{"formula": "alpha-Al2O3", "sg": "R-3c", "case": "Pt on Al's site, in its lowest form at each charge", "xc": "r²SCAN", "remark": "the supercell may bias an open shell's anisotropy; not checked against measurements", "strain derivative of the formation energy in charge state 0 under tensile biaxial strain in the (001) plane [meV/%]": -242, "dE_f/dε for uniaxial stress ∥ [100] (ε > 0 in tension, q = 0, min. over orientations) [meV/%]": -118, "strain derivative of the defect formation energy for uniaxial stress along [100] (tensile strain positive), charge state 0, maximum over defect orientations [meV/%]": -52}
{"formula": "baddeleyite (ZrO2)", "case": "Sc_Zr–N_O, minimum-energy configuration at every charge state", "xc": "DD-r2SCAN", "remark": "the supercell may bias an open shell's anisotropy; not checked against measurements", "rate of change of the formation energy with equibiaxial tensile strain in (001), charge +1, Fermi level at the top of the valence band [meV/%]": -7, "formation energy change per unit tensile strain under [100] uniaxial stress, q = +1, E_F at the valence band maximum [meV/%]": -27}
{"formula": "sinoite (Si2N2O)", "case": "B_Si–Al_Si, minimum-energy configuration at every charge state", "xc": "DD-r2SCAN", "remark": "the supercell may bias an open shell's anisotropy; not checked against measurements", "strain derivative of the formation energy in charge state 0 under tensile biaxial strain in the (001) plane [meV/%]": 55, "strain derivative of the defect formation energy under uniaxial tension along [100], charge state 0 [meV/%]": 21}
{"formula": "α-quartz SiO2", "case": "Sn_Si–S_O, minimum-energy configuration at every charge state", "xc": "DD-r2SCAN", "remark": "the supercell may bias an open shell's anisotropy; not checked against measurements", "rate of change of the formation energy with equibiaxial tensile strain in (001), charge +1, Fermi level at the top of the valence band [meV/%]": -98, "dE_f/dε for uniaxial stress ∥ [100] (ε > 0 in tension, q = +1, E_F = E_VBM, min. over orientations) [meV/%]": -89, "upper limit over orientations of the formation energy vs. tensile strain slope, uniaxial stress along [100], charge +1, Fermi energy at the valence band edge [meV/%]": 25}
{"formula": "m-HfO2", "case": "N_O–N_O, minimum-energy configuration at every charge state", "xc": "r²SCAN", "remark": "the supercell may bias an open shell's anisotropy; not checked against measurements", "rate of change of the formation energy with equibiaxial tensile strain in (001), charge +3, Fermi level at the top of the valence band [meV/%]": -20, "formation energy change per unit tensile strain under [100] uniaxial stress, q = +3, E_F at the valence band maximum [meV/%]": 31}
{"formula": "β-Ga2O3", "sg": "C2/m, no. 12", "case": "H_i–Fe_Ga, minimum-energy configuration at every charge state", "xc": "r²SCAN", "remark": "the supercell may bias an open shell's anisotropy; not checked against measurements", "strain derivative of the formation energy in charge state 0 under tensile biaxial strain in the (001) plane [meV/%]": -128, "strain derivative of the defect formation energy under uniaxial tension along [100], charge state 0 [meV/%]": -41}
{"formula": "ordered Hf0.5Zr0.5O2", "sg": "Pc, no. 7", "case": "Ti_Hf–Ga_Hf, ordered alloy, lowest-energy configuration for each charge state", "xc": "r²SCAN", "remark": "the pair may not be bound; the supercell may bias an open shell's anisotropy; not checked against measurements", "rate of change of the formation energy with equibiaxial tensile strain in (001), charge -2, Fermi level at the top of the valence band [meV/%]": 2, "formation energy change per unit tensile strain under [100] uniaxial stress, q = -2, E_F at the valence band maximum [meV/%]": 15}